- Sc2RhPd [P4/mmm], Ni-for-Pd substitution (Ni_Pd), substituted fraction x = 1/8: HSE03 average DOS within approximately ±0.4 eV of the Fermi level 0.478 states/eV per atom
- AgCu2 [Fd-3m]: N12-SX average DOS within approximately ±0.4 eV of the Fermi level 0.253 states/eV per atom
- TaMnPd6 [P4/mmm], Nb-for-Ta substitution (Nb_Ta), substituted fraction x = 1/4: DFT-PBEsol average DOS within approximately ±0.4 eV of the Fermi level 0.434 states/eV per atom, spin polarization around the Fermi energy 24.75 %, net spin magnetic moment per cell 18.07 μB, largest atomic spin magnetic moment 4.061 μB
- La4RhIn [C2/c]: DFT-PBEsol average DOS within approximately ±0.4 eV of the Fermi level 1.057 states/eV per atom, arithmetic mean of the Voigt and Reuss shear moduli 13.94 GPa, Young's modulus (Voigt–Reuss–Hill average) 37.10 GPa, Voigt-Reuss-Hill Poisson ratio ν_VRH 0.331, polycrystalline longitudinal elastic wave velocity vl 2.736 km/s, transverse elastic wave velocity in the polycrystal 1.375 km/s
- TaRu2Rh [P4/mmm], neutral antisite Ru on the Rh sublattice (Ru_Rh), 32 atoms per supercell: BEEF-vdW average DOS within approximately ±0.4 eV of the Fermi level 0.988 states/eV per atom
- Ca3Cu4 [R-3]: DFT-PBEsol average DOS within approximately ±0.4 eV of the Fermi level 0.474 states/eV per atom
- Nb3V3Fe2 [Fmmm]: DFT-HSE06 average DOS within approximately ±0.4 eV of the Fermi level 0.442 states/eV per atom
- Nb2MoNi [P4/mmm], Ta-for-Nb substitution (Ta_Nb), substituted fraction x = 1/16: DFT-HSE06 average DOS within approximately ±0.4 eV of the Fermi level 0.583 states/eV per atom